Simulation summary

According to HISS, the iridium diphosphide(010) surface (space group P21/c) (5.8 Å thick) has an ionization potential (IP) of 5.84 eV.
At the PBEsol level, W2Si (space group P-31m) shows an average volume per atom of 17.5 Å^3/atom.
At the PBEsol level, neutral C_Zn in Mn3ZnC2 (space group P63/mmc) (supercell of 48 atoms) shows an electronic DOS in a window of about ±0.4 eV centered on the Fermi energy of 0.595 states/eV per atom, a degree of spin polarisation around EF of -14.87 %, a net μ_spin per cell of 41.1 μB and a maximum local spin moment of 1.948 μB.
At the PBEsol level, Hg_Ga in V2GaC MAX phase (site fraction 1/8) shows a substitution energy of 1.04 eV.